Calculated properties

1. intermetallic WPt4 (space group No. 87), (110) face, slab thickness = 4.4 Å: MGGAC calculated band gap 0.00 eV
2. Hg3Zn5S5Se3 (space group No. 156), neutral V_Se center (next to 4 Zn), vs. pure elements, 48 atoms/cell: r2SCAN meta-GGA defect formation energy 3.90 eV
3. Hf2S3Se (space group P-3m1), sheet, 2 layers: r2SCAN+rVV10 electron affinity 5.22 eV
4. V (vanadium metal), (0001)-oriented film, ~11 Å thick, outermost V replaced by Mn: r2SCAN meta-GGA density of states within about 0.2 eV of the Fermi level 1.272 states/eV per atom
5. intermetallic Ba2MgAu3Zn4 (space group No. 115), Cd_Mg center, substituted fraction x = 1/4: HISS density of states within about 0.4 eV of the Fermi level 0.440 states/eV per atom
6. IrCo2Ga (space group F-43m), (110) surface, 6.2 Å film: HSE06 hybrid DFT work function 4.65 eV
7. tantalum cobalt nickel silicide (TaCoNiSi3) (space group No. 160): r2SCAN+rVV10 (remark: doubtful: the average over energy may be far from the value at the Fermi level itself, and can even change the other way) density of states within about 0.4 eV of the Fermi level 0.208 states/eV per atom
8. K3CrH6 (space group Fm-3m), (110) surface, 11.9 Å film: HSE12s electron affinity 1.42 eV
9. CaH2PbO2Br2 (space group No. 8), Cl_Br center (site 2 of 2), substituted fraction x = 1/8: HSE06 hybrid DFT calculated widest gap near the Fermi level 4.233 eV, calculated gap between filled and empty levels 4.233 eV
10. WRh3 (space group P63/mmc), Pd substituting for Rh, 1 in 18: HSE06 hybrid DFT (remark: doubtful: the average over energy may be far from the value at the Fermi level itself, and can even change the other way) density of states within about 0.4 eV of the Fermi level 0.535 states/eV per atom
11. TaO (space group Pm-3m), (110) surface, 9.9 Å film: HISS (remark: doubtful) work function 3.10 eV
12. niobium sulfide (Nb3S4) (space group No. 176), Sb_Nb center, substituted fraction x = 1/12: r2SCAN+SOC (remark: doubtful: it includes the strain energy of another functional's geometry) substitution energy 4.32 eV
13. intermetallic BaAg2Zn2 (space group No. 139), Ga_Zn center, substituted fraction x = 1/10: r2SCAN meta-GGA lattice constant a 4.803 Å, lattice constant c 10.05 Å, mean distance from the doped site to its 5 nearest neighbours 2.682 Å, change in volume per atom 0.188 %
14. FrLiZnPo2 (space group No. 119), (100) face, slab thickness = 6.8 Å: SG4 (remark: doubtful: it includes the strain energy of another functional's geometry) surface energy 0.30 J/m²
15. 1T-HfTe2 (space group P-3m1), Ta substituting for Hf, 1 in 9: HSE06+D3(BJ) density of states within about 0.4 eV of the Fermi level 0.238 states/eV per atom
16. intermetallic Rh3Cu (space group No. 139), (100) face, slab thickness = 9.3 Å: EV93 density of states within about 0.2 eV of the Fermi level 1.800 states/eV per atom
17. intermetallic Mg5Y, (101)-oriented film, t_film ≈ 13 Å, surface ∥ parent {301}_tet, Ag replacing the outermost Mg: GGA-PBEsol mean distance to the nearest neighbour 2.917 Å, height between the outermost atoms 11.11 Å, distance from a replaced site to the nearest atom of the rest of the film 2.700 Å
18. intermetallic MgLaPd2 (space group No. 166), neutral V_La center, supercell size: 64 atoms: r2SCAN+SOC density of states within about 0.4 eV of the Fermi level 0.431 states/eV per atom
19. MgY3O (space group C2/m): HSE06 hybrid DFT density of states within about 0.4 eV of the Fermi level 0.452 states/eV per atom
20. Sc2IrPt (space group Cmmm), neutral H interstitial, 32-atom cell, from the pure elements: r2SCAN+SOC (remark: doubtful: it includes the strain energy of another functional's geometry) defect formation energy -0.04 eV
21. CaCuAsF (space group No. 129): PET-MAD-S 1.6 (machine-learned potential) volume 16.4 Å³ per atom
22. intermetallic CoAg (space group No. 156), Cu_Ag center (site 1 of 2), substituted fraction x = 1/18: PET-OMat-S (machine-learned potential) substitution energy -0.16 eV
23. TlSe-type KInS2, (101) face, slab thickness = 12.6 Å: r2SCAN+SOC electron affinity 2.22 eV
24. PtGe2 (platinum digermanide) (space group No. 225): MACE-MPA-0 (machine-learned potential) (remark: without LO-TO splitting) top optical phonon 161 cm⁻¹
25. KHSe3 (space group No. 2), (100) face, slab thickness = 18.9 Å: HSE06 hybrid DFT electron affinity 3.58 eV
26. intermetallic Cu2Al5 (space group No. 166), Sn_Al center (next to 12 Al), substituted fraction x = 1/35: r2SCAN+rVV10 substitution energy 1.12 eV
27. In2Ga2SnO8 (space group P-1), Pb substituting for In, 1 in 4: HSE06 hybrid DFT calculated widest gap near the Fermi level 1.675 eV, calculated gap between filled and empty levels 0.000 eV
28. Sc2MoSi2 (space group P4/mbm): SevenNet-0 (machine-learned potential) lowest optical phonon at the zone centre (negative if imaginary) 87.90 cm⁻¹
29. platinum silver selenide (Pt2AgSe3) (space group No. 164): r2SCAN meta-GGA (remark: doubtful: the gap is so narrow that the bands may be inverted) hole mass (harmonic mean over directions) 1.215 m_e
30. PtPdTe2Se2 (space group No. 7), Br_Te center (next to 1 Pd, 2 Pt and 1 Se), substituted fraction x = 1/8: PET-OMAD-S (machine-learned potential) substitution energy 0.19 eV
31. intermetallic Sr2PdGa10 (space group No. 139), (101) face, slab thickness = 4.3 Å: GGA-PBEsol density of states within about 0.2 eV of the Fermi level 0.553 states/eV per atom
32. intermetallic Y3PtGa3Sn2 (space group No. 189), (10-10) face, slab thickness = 18.8 Å: optB88-vdW density of states within about 0.2 eV of the Fermi level 0.401 states/eV per atom